DFT results

When the (0001) surface of hcp Au (space group P63/mmc) (17.0 Å film) is calculated with PBEsol, the density of states within about 0.2 eV of the Fermi energy is 0.320 states/eV per atom.
When the (100) surface of TiIrO4 (space group I-4m2) (5.8 Å film) is calculated with PBE, the surface energy σ is 0.82 J/m^2.
We ran LDA on a 2D slab of Hf2VSe6 and found that its net spin moment is 0.13 μB/atom.
When the (010) surface of Au2O3 (space group Fdd2) (12.8 Å film) is calculated with LDA (remark: doubtful: it includes the strain energy of another functional's geometry), the surface energy σ is 1.51 J/m^2.